CaTiN2 (Cmc2_1, No. 36) by RPBE (remark: −0.43 eV and −0.31 eV on other faces) → Ead of H using RPBE -0.11 eV
Mg11PdZr6O24 (Cm, No. 8) by DFT (r2SCAN) → volumetric mass density 4.00 g/cm³, cohesive energy per atom 6.03 eV per atom
BaPdZn (P4/nmm, No. 129) by DFT (PBEsol) → bulk modulus 30 GPa
Pr2Ti3O8Cl2 (Pbcn, No. 60) by DFT (r2SCAN) → formation energy from the elements -3.35 eV per atom
Ca7Ga16CrSe16S16 (P2, No. 3) by r2SCANh (remark: the magnetic order is undecided) → maximum local moment m_max 3.55 μ_B, saturation magnetization 0.03 T
NaZn2Ta2F15 (R-3c, No. 167) by DFT (r2SCAN) → formation energy from the elements -3.17 eV per atom
Lu6Hf3N10 (C2/m) by DFT (r2SCAN) → bulk modulus 191 GPa
RbSc8Cl8 (R-3m, No. 166) by r2SCAN+rVV10 → bulk modulus 26 GPa
Mn2Pt6B (Fm-3m, No. 225), neutral vacant Mn site by DFT (r2SCAN) → net magnetic moment of the vacancy supercell relative to the pristine supercell -4.8 μ_B
SrSnTe2 (R-3m, No. 166) by DFT (r2SCAN) → net spin moment 0.00 Bohr magnetons per atom
In3AlO6 (Pnma, No. 62) by hybrid DFT (HSE06) → calculated Eg 2.91 eV
Al2S3 (Cc, No. 9) by HSE06+D3 → calculated Eg 3.88 eV [experiment: Al2S3 (wurtzite): band gap 4.1 eV (298 K)]